Computed values

crystal; symmetry; functional; remark; FrNaTe–FrNaSe mixing energy (P4/nmm endmembers as reference) [meV per atom]
Fr4Na4Te3Se; I4mm; r2SCAN+D4; doubtful: it includes the strain energy of another functional's geometry; 7.448